(10-10)-oriented RhCo2 surface (space group No. 164) by r2SCAN+rVV10 → electron work function 4.66 eV
(100)-oriented Pd7CoY8Sb8 surface (space group No. 216), no spin by r2SCAN+rVV10 → electron work function 3.90 eV
(001)-oriented Sn2PbHg3Na2K4 surface (space group No. 63) by r2SCAN+rVV10 → electron work function 1.39 eV
(311)-oriented CoW2Ti surface (space group No. 225) by PBEsol → electron work function 4.01 eV
(001)-oriented W5Si3-type Cr5Si3 surface by r2SCAN → electron work function 4.19 eV
(100)-oriented RuMnCa2O6 surface (space group No. 14) by r2SCAN → electron work function 4.67 eV
(013)-oriented NiCrGdSmSi4 surface (space group No. 59) by r2SCAN → electron work function 4.36 eV
(210)-oriented BiNb6Sb surface (space group No. 200) by r2SCAN → electron work function 4.04 eV
(103)-oriented Zr2TlO2 surface (space group No. 139) by r2SCAN → electron work function 3.83 eV
WFe (space group P63/mmc), (10-11) surface by r2SCAN → electron work function 4.19 eV
(0001)-oriented GaFe2Ti2C3 surface (space group No. 194), no spin by PBEsol → electron work function 4.36 eV
(103)-oriented BeV5Nb2SiB4 surface (space group No. 124) by r2SCAN → electron work function 4.30 eV
(01-12)-oriented HfN surface (space group No. 166) by PBEsol → electron work function 3.42 eV [experimental value: HfN (Fm-3m): work function 3.7 eV]
(111)-oriented fluorite-type Al2Pt surface (space group No. 225) by r2SCAN → electron work function 4.19 eV
(210)-oriented Co2FeMn surface (space group No. 225) by r2SCAN → electron work function 4.12 eV
Mn3Ir (space group I4/mmm), (110) surface by r2SCAN → electron work function 4.13 eV
V4AlC4 (space group I4/m), (130) surface by PBEsol → electron work function 4.15 eV
(001)-oriented Pd14CoTh4Y surface (space group No. 12) by r2SCAN → electron work function 4.07 eV
(110)-oriented Be2IrMn surface (space group No. 225) by r2SCAN → electron work function 4.82 eV
(2-1-12)-oriented Mo6V3Mg2N12 surface (space group No. 162) by PBEsol → electron work function 4.43 eV
LaCoSi2 (space group Cmcm), (100) surface by r2SCAN → electron work function 3.85 eV
(11-23)-oriented Co3Mn2Ge surface (space group No. 166) by r2SCAN → electron work function 4.28 eV
(10-10)-oriented Ir2FeB surface (space group No. 194) by r2SCAN → electron work function 5.27 eV
(20-25)-oriented Nb3O surface (space group No. 167) by r2SCAN → electron work function 3.67 eV
YCrRu (space group Imma), (010) surface by r2SCAN → electron work function 3.55 eV
KTiTe2 (space group R-3m), (10-14) surface by r2SCAN+rVV10 → electron work function 3.71 eV
(210)-oriented TcNbTi2 surface (space group No. 225) by r2SCAN → electron work function 3.82 eV
(131)-oriented Fe2Mn surface (space group No. 63) by r2SCAN → electron work function 4.02 eV
(001)-oriented Bi3MnCa6N2 surface (space group No. 139) by r2SCAN+rVV10 → electron work function 4.10 eV
Y2Fe3Ru (space group R-3m), (01-12) surface by r2SCAN → electron work function 3.25 eV
(001)-oriented Co4Fe3 surface (space group No. 139) by r2SCAN → electron work function 4.04 eV
(010)-oriented TmB18C3 surface (space group No. 44) by r2SCAN → electron work function 3.83 eV